the study of a defect in DD-RSH-CAM (with r2SCAN's lattice and size correction) predicts that the H interstitial in Zn₅Al₂S₈ in I4̄m2 has a defect's acceptor level by DD-RSH-CAM, above the valence-band top of 2.77 eV, a defect's deepest level by DD-RSH-CAM, from the nearer band edge of 1.47 eV, an interstitial hydrogen's donor level below the conduction-band bottom, by DD-RSH-CAM of 1.47 eV and a formation energy of interstitial H⁺ at the valence-band top, from H2 gas, by DD-RSH-CAM of -0.99 eV.